Computed values

- C_i near the interface of nitrided SiO2 with polar-face 4H-SiC, 0.6 Å into the amorphous SiO2 from interface 2, the C face, (000-1), of 4H-SiC against nitrided SiO2, bonded to 1 N + 1 O + 1 Si at charge +2, bonded to 1 N + 1 O + 2 Si at charge -2: HSE (remark: one site in one model; one charge is only metastable; includes a wider rearrangement of the stack; its depth differs with its charge; this method missed its lab check; includes rebonding) vertical level above valence band of 4H-SiC (charge +1 to 0) 1.78 eV, relaxation energy after the vertical transition (charge +1 to 0) 2.36 eV, mass-weighted displacement ΔQ between the charge states (+1/0) 14.1 amu^½ Å